With transition-state theory on r²SCAN+rVV10, we obtain for tetrakis(dimethylamido)hafnium adsorbed on a full inhibitor layer of pinacolborane (bound by HBpin + H* → BC6H12O2* + H2; 3.3 per nm²) on a-HfO2 with an OH site density of 6.7 sites/nm² (1.19 nm² surface unit cell) (remark: not checked against measurements; one patch of a glass that a learned potential made; with estimated vibrations) a log10 of the rate constant of molecular desorption in s⁻¹ (150 °C) of 12.4.

Calculations on the reaction [C4H9S]* + GaCl3 → Cl* + [C4H9S]GaCl2 at a full inhibitor layer of butanethiol (bound by BuSH → C4H9S* + ½ H2; 5.6 per nm²) on bare (100) face of TiN (10 Pa gas pressure, 1.78 nm² cell) with transition-state theory on r²SCAN+rVV10 (remark: not checked against measurements; from a constrained structure, not a true saddle; in the adsorbed product the ligand only bridges to the surface; other bonds change too; the reference layer relaxed to a lower form; the top may be a constrained point on the way into the layer; with estimated vibrations) yield a log10 of the net rate per site in s⁻¹, ignoring competing reactions (150 °C) of -13.7, a log10 of the net rate per site in s⁻¹, ignoring competing reactions (250 °C) of -11.1 and a log10 of the net rate per site in s⁻¹, ignoring competing reactions (350 °C) of -9.4.

Calculations on the reaction C6H18NSi2* → CH2* + C5H16NSi2* at a full inhibitor layer of hexamethyldisilazane (bound by SiMe3(NHSiMe3) → Si2C6H18N* + ½ H2; 1.9 per nm²) on clean Ru(0001) (1.57 nm² surface unit cell) with rev-vdW-DF2//r²SCAN+rVV10 (remark: r2SCAN+rVV10 missed its lab check on layers' densities and losses) yield an activation barrier of 0.14 eV.

Calculations on the reaction C12H28NSi* + H2O → SiMe2(nOct)(NMe2) + OH* at a full inhibitor layer of (dimethylamino)dimethyl(octyl)silane (bound by SiMe2(nOct)(NMe2) → SiC12H28N* + ½ H2; 1.3 per nm²) on clean Cu(111) (1.48 nm² surface unit cell) with optB88-vdW//r²SCAN+rVV10 (remark: r2SCAN+rVV10 missed its lab check on layers' densities and losses; crowded by its periodic images) yield an activation barrier (from the adsorbed state) of 0.94 eV and a transition-state energy (relative to the separated reactants) of 0.62 eV.